Calculated properties

Mg₂UMoO₆ (R3) / r²SCAN+U / electron mass (in the ab plane): 4.5 m_e / electron mass (along c): 3.7 m_e
TlCdCo₂Cl₈ (P1̄) / hybrid DFT (HSE06) / sizes of the largest moments within atomic spheres (Co): 2.72 μB / sizes of the largest moments within atomic spheres (Cl): 0.20 μB
Dy3NSe3 (Pnma) / DFT (r2SCAN) / bulk modulus: 65 GPa
Tl₂CuVCl₆ (P3̄m1) / r²SCAN+U+rVV10 / sizes of spin moments (with spin-orbit coupling, V): 1.80 μB / net spin moment (with spin-orbit coupling): 2.00 μB per formula unit
Mg₅Rh₄Ga₂ (P1̄) / DFT (r2SCAN) / interband ε2 (3 eV): 10 / interband ε2 (5 eV): 6.7
Ba₂AlSnS₅ (Cmc2₁) / r²SCAN+rVV10 / states at the Fermi level per eV per atom of its element (Ba 5d): 0.046 / states at the Fermi level per eV per atom of its element (Al 3p): 0.013 / states at the Fermi level per eV per atom of its element (Sn 5s): 0.39 / states at the Fermi level per eV per atom of its element (Sn 5p): 0.052 / states at the Fermi level per eV per atom of its element (S 3p): 0.13
Ni2GeSi (Pmn21) / DFT (r2SCAN) / electrons per atom (filled shells, Ni 3d): 8.9 / band centre from the Fermi level (filled shells, Ni 3d): -2.82 eV / electrons per atom (filled shells, Ge 4s): 1.5 / band centre from the Fermi level (filled shells, Ge 4s): -9.30 eV / electrons per atom (filled shells, Ge 4p): 2.9 / band centre from the Fermi level (filled shells, Ge 4p): -4.42 eV
La₆Bi₃Te₂Se (C2/m) / r²SCAN+rVV10 / electrons per atom (filled shells, La 5d): 2.1 / electrons per atom (filled shells, La 4f): 0.2 / band centre from the Fermi level (filled shells, La 4f): -1.92 eV / electrons per atom (filled shells, Bi 6s): 1.6 / band centre from the Fermi level (filled shells, Bi 6s): -10.84 eV / electrons per atom (filled shells, Bi 6p): 3.7
Ni5Pd5Pt2 (C2/m) / DFT (r2SCAN) / magnetisation: 0.50 T / spin polarisation at Fermi level: -73 %
Y₃PdIn₂Al₃ (P6̄2m) / DFT (r2SCAN) / interband ε2 (3 eV): 13 / interband ε2 (5 eV): 7.7
Y₃Au₇Al₄ (C2/m) / DFT (r2SCAN) / absorption of a small sphere in water (400 to 700 nm): 21 μm²/μm³ / absorption of a small sphere in water (700 to 1350 nm): 4.8 μm²/μm³
Pd₆SnBi₂ (I4mm) / DFT (r2SCAN) / states at the Fermi level: 0.37 per eV per atom